Computed values

diffusion Monte Carlo on cohesion (with LDA's fixed nodes, against r²SCAN+rVV10) run on (NH4)2(HSO4)(H2PO4) (P21) finished: DMC correction to the cohesive energy = -0.04 eV/atom
diffusion Monte Carlo on cohesion (with LDA's fixed nodes, against r²SCAN) run on MgB2O4 (C2/c) finished: DMC correction to the cohesive energy = -0.02 eV/atom
diffusion Monte Carlo on cohesion (with LDA's fixed nodes, against r²SCAN+rVV10) run on AlSiS (R-3m) finished: DMC correction to the cohesive energy = -0.15 eV/atom
diffusion Monte Carlo on cohesion (with LDA's fixed nodes, against r²SCAN+rVV10) run on HAsO3 (P21/c) finished: DMC correction to the cohesive energy = -0.01 eV/atom